Computed values

| compound | space group | system | method | remark | ²⁷Al isotropic hyperfine coupling constant [MHz] | ²⁷Al anisotropic hyperfine constant b (A∥ = a + 2b) [MHz] |
|---|---|---|---|---|---|---|
| AlN | - | point defect Hf_{Al}, charge -1, spin 1, about Cs symmetry, nucleus: Al with 4 N at 1.87 to 1.91 Å, 5.35 Å from the atom with the most spin, mean of 2 alike | hybrid DFT (HSE06) | the ground state is unsure; the isotropic part lacks core polarization | 11.5 | 0.56 |
| α-Al2O3 | R-3c | point defect Pd_{Al}, charge -1, spin 1, about C3 symmetry, nucleus: Al with 6 O at 1.79 to 2.01 Å, 3.22 Å from the atom with the most spin, mean of 3 alike | DD-PBE0 on HSE06 geometries | the isotropic part lacks core polarization | -1.65 | 0.46 |